First-principles data

| Crystal | Symmetry | Theory | Remark | Energy of mixing ΔE_mix (reference states: CdHgZn₂P₂Br₂ and CdHgZn₂P₂Cl₂, both in space group Pmm2) [meV atom⁻¹] |
|---|---|---|---|---|
| Cd2Hg2Zn4P4BrCl3 | Fmm2 | HSE03 | doubtful: it includes the strain energy of another functional's geometry | 0.158 |